First-principles data

When hydrogen abstraction from H$_{2}$O* by hfac* yielding OH* and Hhfac* on the (100) face of rhodium (Hhfac: hexafluoroacetylacetone (enol), hfac: hexafluoroacetylacetonate) is calculated with RPBE//rev-vdW-DF2 (remark: not checked against measurements), the ΔE$_{r}$ (each adsorbed species calculated separately) is -0.10 eV. When O$_{2}$* dissociation to 2 O* on Ru(10-15) + 1.2 dmpd/nm² (1.69 nm² cell, dmpd: 2,4-dimethylpentadienyl) is calculated with r2SCAN+rVV10//rev-vdW-DF2 (remark: not checked against measurements; an adsorbed state may be short-lived; it may split as it lands), the ΔE$_{r}$ (each adsorbed species calculated separately) is -3.81 eV. When the etch step (*Ge)GeF3 + HCl(g) → *GeH + GeClF3(g) (HCl breaking the last Ge-Ge back bond; once the site has reacted with 2 HF) on Ge(111), with one H on each top Ge atom (1.25 nm² cell) is calculated with rev-vdW-DF2//r2SCAN+rVV10 (remark: not checked against measurements; may include the relief of strain in an etched pit), the net energy change from isolated reactants to isolated products is 0.16 eV, the relative energy of the adsorbed product state (separated reactants = 0) is -0.15 eV and the desorption energy of the gas-phase product is 0.31 eV.